Calculated properties

Q: What does r2SCAN+rVV10 give for an isolated ZnO(10-10) slab of 6 cation planes built from the P6_3mc wurtzite phase (2x1 cell, bare film, Ca-doped at 1 Zn sites, cell area 34 Å², dopants in the 2nd cation layer) (remark: not checked against measurements)?
A: The mean effective coordination number of Ca is 4.0, the mean bond length of Ca is 2.200 Å, the mean Bader charge of Ca is 1.54 e and the mean change in the bond vectors far from the dopants is 0.02 Å.